DFT results

Compound; Space group; System; Functional; Remark; Result
intermetallic TiWCoNi; Pmmm; -; optPBE-vdW; -; volume per atom 13.2 Å^3/atom
Ni2CuZn5; I4/mmm; Pd substituting for Cu, 1 in 4; r2SCAN; -; substitutional energy -0.73 eV
Zr7TaHg8; C2/m; far pair; rMS-RPBEl; -; density of states within about 0.4 eV of the Fermi energy 0.866 states/eV per atom
LuTlS2 (lutetium thallium sulfide); R-3m; (11-20) slab, film thickness 3.9 Å; r2SCAN; -; IP 5.89 eV
MoCrY2CSi2; Cm; vanadium at the Cr position, 1 of 4 replaced; MACE-MPA-0 (machine-learned potential); -; substitutional energy -0.13 eV
BeZn3HgTe5 (beryllium zinc mercury telluride); P1; -; r2SCAN; -; volume per atom 28.4 Å^3/atom
intermetallic Au3Ag3Al2; P-62m; Cu at the Au position (Cu_{Au}), 1 of 9 replaced; LDA; doubtful: it includes the strain energy of another functional's geometry; substitutional energy 0.49 eV
A-type Y2O3; -; Ti at the Y position (Ti_{Y}), 1 of 18 replaced; r2SCAN; -; "lattice parameter a 3.640 angstrom; lattice constant c 5.856 angstrom; average distance from the dopant site to its 7 nearest neighbors 2.377 angstrom; volume change per atom -0.684 %"
MnFeSi2 (manganese iron silicide); P4/mmm; -; HSE12; doubtful: a missing or small moment may come from starting with too little spin, or none; density of states within about 0.4 eV of the Fermi energy 0.439 states/eV per atom
Ra2TeH2; I4/mmm; -; PET-MAD-S 1.6 (machine-learned potential); -; volume per atom 30.8 Å^3/atom
ThS2 (thorium sulfide); Fm-3m; (111) slab, film thickness 11.4 Å; HSE06; -; surface energy σ 0.48 J m-2
YNiP2 (yttrium nickel phosphide); I-4m2; -; PBEsol; -; lowest q = 0 optical phonon frequency ν_opt (minus sign if imaginary) 171.0 cm⁻¹
ordered Rb0.2Na0.8I (010) surface; C2/m; film thickness 9.3 Å; LDA; -; EA 2.29 eV
Cs2Cd2SnTe4 (cesium cadmium tin telluride); C2/m; (010) slab, film thickness 4.6 Å; r2SCAN; -; surface energy σ 0.23 J m-2
Ti2Te3; R-3; P substituting for Te, 1 in 18; r²SCAN+SOC; -; density of states within about 0.4 eV of the Fermi energy 0.713 states/eV per atom
intermetallic Mn2FePt2Ni7; Cmmm; -; SOGGA11; -; "density of states within about 0.4 eV of the Fermi energy 1.026 states/eV per atom; spin polarisation of the electronic states near the Fermi level -1.77 %; highest spin moment of any atom 3.268 μB"
Ti6BP2; P-62m; neutral H interstitial (H_{i}), 27-atom cell, μi = μi(pure element); LDA; doubtful: it includes the strain energy of another functional's geometry; formation energy -0.54 eV
intermetallic Fe3Ni2Pd3; Cmmm; -; WC; doubtful: it includes the strain energy of another functional's geometry; energy relative to the composition-weighted average of Fe3Pd5 and Fe3Ni5 in their Cmmm forms 31.63 meV atom⁻¹
intermetallic Mg2YGa4 (001) surface; C2/c; film thickness 5.7 Å; PBEsol; -; E_vac − EF 3.85 eV
SrHg2InBi; C2/m; -; r2SCAN; -; volume per atom 29.5 Å^3/atom
Y2CuSe (yttrium copper selenide); P2_1/m; neutral Y vacancy (V_{Y}) (7-fold site), 32-atom cell, μi = μi(pure element); PBEsol; -; formation energy 2.97 eV
CdBaAsF (100) surface; P4/nmm; film thickness 6.6 Å; HSE06; -; EA 2.69 eV
intermetallic IrRh2NiAl4; R-3m; neutral Ir vacancy (V_{Ir}), 32-atom host supercell; HSE06; -; density of states within about 0.4 eV of the Fermi energy 0.312 states/eV per atom
intermetallic Pd2Ni (100) surface; I4/mmm; film thickness 4.1 Å; HSEsol; -; total magnetic moment per atom 0.60 μB per atom